{"formula": "Ga4GeSb2Te", "sg": "I-42m", "case": "temperature: 600, bands: hse06, carriers: electrons, doping: 19", "xc": "strained cells' levels (r2SCAN, without spin-orbit coupling)", "electron deformation potential [eV]": 5.3}
{"formula": "InSiSe₃", "sg": "P3̄1m, #162", "xc": "strained cells' levels (r2SCAN, without spin-orbit coupling)", "electron deformation potential [eV]": 3.9}
{"formula": "Cu₂SiSe₃", "sg": "Cc, #9", "xc": "strained cells' levels (r2SCAN, without spin-orbit coupling)", "electron deformation potential [eV]": 6.8}
{"formula": "ordered AlAs₀.₅P₀.₅", "sg": "R3m, #160", "xc": "strained cells' levels (r2SCAN, without spin-orbit coupling)", "electron deformation potential [eV]": 3.0}
{"formula": "Bi₃ScSe₆", "sg": "P2₁/m, #11", "xc": "strained cells' levels (r2SCAN, without spin-orbit coupling)", "electron deformation potential [eV]": 1.6}
{"formula": "SiBr₂Cl", "sg": "C2/m, #12", "xc": "strained cells' levels (r2SCAN, without spin-orbit coupling)", "electron deformation potential [eV]": 0.8}
{"formula": "ordered Mg₀.₂Zn₀.₈S", "sg": "P3m1, #156", "xc": "strained cells' levels (r2SCAN, without spin-orbit coupling)", "electron deformation potential [eV]": 5.9}
{"formula": "Be2SnGeAs4", "sg": "I-4", "xc": "strained cells' levels (r2SCAN, without spin-orbit coupling)", "electron deformation potential [eV]": 1.8}